We ran r2SCAN+rVV10 with HSE06 band edges on cubic BP(110) on a chalcopyrite AgGaTe2(101) substrate and found that its valence band offset ΔE_v (positive if lower in the substrate) is -0.580 eV and its conduction band offset ΔE_c (positive if lower in the substrate) is 0.312 eV.